| compound | space group | system | functional | remark | result |
|---|---|---|---|---|---|
| adsorbed Co(CH2CHCH2) on Si-terminated CoSi2(111) | - | - | optB88-vdW//rev-vdW-DF2 | the same calculation in rev-vdW-DF2 missed its lab check | ΔEf (vs. Co(s), CH4(g), H2(g)) 1.72 eV |
| gas-phase reaction MoOF4 + Si(NH2)3 → MoF4 + Si(O)(NH2)3 | - | second reactant: a molecular model of a K centre, which is a threefold Si with an unpaired electron; surface modeled: silicon nitride | ωB97X-D3(BJ) | - | d(Mo-O) for the reacting bond of reactant 1 1.63 Å; Mo–O Mayer bond order in the first reactant (reacting bond) 2.07; net charge on the Mo atom in reactant 1 by Hirshfeld partitioning 1.13 e |
| gas-phase dissociative ionization e⁻ + FeCpEt(CO) → FeEt(CO)⁺ (rearranged) + Cp + 2 e⁻ | - | - | ωB97M-V//ωB97X-D3(BJ) | not checked against measurements; a ground state's spin is unsure; spin-contaminated | thermodynamic threshold energy at 0 K 10.10 eV |
| monoclinic HfO2 | P21/c | F on O's site next to a vacancy of O, on the O site with 3 Hf neighbours at a mean 2.08 Å and the O site with 3 Hf neighbours at a mean 2.08 Å, net spin 1 μB at charge +2 and 0 μB at charge +1, in a metastable form at charge +1 | DD-r2SCAN | the pair isn't bound at some charges | ΔQ (+2/+1) 3.39 amu^½ Å; ΔR_max between charge states +2 and +1 0.16 Å |
| deprotonation of C9H8NO⁺ to C9H7NO and H⁺ in aqueous solution | - | ligand, in any protonation state: 8-hydroxyquinolinate | LC-ωPBE-D3(BJ)/SMD//B3LYP-D4 with no outer waters and a literature proton hydration energy | the same calculation in ωB97M-V/SMD missed its lab check; the method's mean absolute error on like measurements is 3.8 log units | pK_a at 25 °C 4.7 |
| gas-phase reaction HfCl3(OiPr) → HfCl3(OH) + propene | - | - | r2SCAN-D4//PBE0-D3(BJ) | not checked against measurements | enthalpy of activation at 298 K (one step) 215.3 kJ mol⁻¹ |
| Be-substituted wurtzite ZnO (8.33% cation-site substitution) | - | (0001) thin film under -3% biaxial strain, one quasirandom Zn44Be4O48 supercell | r2SCAN+rVV10 | - | calculated density 5.869 g cm⁻³; effective IR-active phonon frequency for E ⊥ c 438 1/cm; effective polar phonon frequency (∥ c) 444 1/cm |
| N,N'-dimethyl-2,4-pentanediimine (enamine) adsorbed on bare Cu(111) | - | molecular adsorption, coverage 1.14 nm⁻² | r2SCAN+rVV10 | - | d_min(C_ads-Cu_surf) 2.33 Å; d_min(N_ads-Cu_surf) 2.15 Å; largest Δr(C–C) upon adsorption 0.028 Å; largest change in d(C–N) from the free to the adsorbed molecule 0.013 Å; largest change in d(N–H) from the free to the adsorbed molecule -0.012 Å |